| Formula | Case | Method | Remark | Transition level above valence band of β-Ga2O3 (+2/0) [eV] |
|---|---|---|---|---|
| an O vacancy near the interface of amorphous Al2O3 on β-Ga2O3(-201) | 1.1 Å into the β-Ga2O3 from interface 1 | TASK | one site in one model; the same calculation in HSE06 missed its lab check | 1.57 |